Calculated properties

According to derived from G₀W₀@r²SCAN, tetragonal Li2Cd3SiAs4 (I-42m) (start: r²SCAN) has a calculated absolute deviation of the G₀W₀ quasiparticle gap from 0.8 eV of 0.32 eV.
At the derived from G₀W₀@r²SCAN level, tetragonal Zn2SnSiSb4 (I-4) (start: r²SCAN) shows a calculated absolute deviation of the G₀W₀ quasiparticle gap from 0.8 eV of 0.08 eV.